Computed values

When CuAlTe2 [Pmm2] is calculated with HSE06, the energy relative to the I-42d ordering is 10.79 meV/atom.
We ran SevenNet-0 (machine-learned potential) on CdSnP2 [P-4m2] and found that its energy relative to the I-42d ordering is 7.564 meV/atom.
We ran PET-OMat-S (machine-learned potential) on AgGaSe2 [P-4m2] and found that its energy relative to the I-42d ordering is 28.12 meV/atom.
We ran AM05 on LiGaS2 [Pmn2_1] (remark: doubtful: it includes the strain energy of another functional's geometry) and found that its energy relative to the I-42d ordering is 93.25 meV/atom.
When AgAlTe2 [Amm2] is calculated with OFR2 (remark: doubtful: it includes the strain energy of another functional's geometry), the energy relative to the I-42d ordering is 104.4 meV/atom.
When MgGeP2 [Cm] is calculated with PBEsol, the energy relative to the I-42d ordering is 147.7 meV/atom.
We ran mBEEF on AgAlSe2 [Cm] (remark: doubtful: it includes the strain energy of another functional's geometry) and found that its energy relative to the I-42d ordering is 184.8 meV/atom.
We ran PBEsol on ordered MgS0.5Te0.5 [P-4m2] and found that its energy relative to the I-42d ordering is 24.48 meV/atom.
When CuInS2 [Aem2] is calculated with WC (remark: doubtful: it includes the strain energy of another functional's geometry), the energy relative to the I-42d ordering is 32.28 meV/atom.
We ran SevenNet-0 (machine-learned potential) on ordered AlP0.5Sb0.5 [Fdd2] (ordered variant in I-4) and found that its energy relative to the I-42d ordering is 0.000 meV/atom.
We ran WC on Ga2SiSe [Aem2] (remark: doubtful: it includes the strain energy of another functional's geometry) and found that its energy relative to the I-42d ordering is 21.35 meV/atom.
When AgZnTe2 [Aem2] is calculated with r2SCAN (remark: doubtful: it includes the strain energy of another functional's geometry), the energy relative to the I-42d ordering is -1.290 meV/atom.
When ordered AlP0.5As0.5 [R3m] is calculated with GFN1-xTB (tight binding), the energy relative to the I-42d ordering is 5.068 meV/atom.
When CdGeP2 chalcopyrite (ordered variant in I-4) is calculated with PBEsol, the energy relative to the I-42d ordering is 0.000 meV/atom.
We ran MACE-MPA-0 (machine-learned potential) on In2SnSe [Pmm2] and found that its energy relative to the I-42d ordering is 5.112 meV/atom.
When AgInTe2 [P-4m2] is calculated with MACE-MPA-0 (machine-learned potential), the energy relative to the I-42d ordering is 6.267 meV/atom.
When ZnSnAs2 [Pmm2] is calculated with HSE06 (remark: doubtful: it includes the strain energy of another functional's geometry), the energy relative to the I-42d ordering is 0.483 meV/atom.
We ran r2SCAN-L on CuGaO2 [Pm] (remark: doubtful: it includes the strain energy of another functional's geometry) and found that its energy relative to the I-42d ordering is 84.29 meV/atom.